isolated Sb adatom on Mo(211) by r2SCAN+rVV10 (remark: the slab's magnetism may be an artefact) => energy change on exchange with a surface atom 1.389 eV
isolated Cr adatom on Al(110) by r2SCAN+rVV10 (remark: the adatom is metastable, as it's lower once it enters or rearranges the surface) => energy change on exchange with a surface atom -0.673 eV
single adatom of W on the Ta(110) substrate capped with one pseudomorphic Mo layer by r2SCAN+rVV10 (remark: the added element's arrangement is assumed) => energy change on exchange with a surface atom -0.528 eV
a single Zn adatom on Au(100) by r2SCAN+rVV10 => energy change on exchange with a surface atom 0.218 eV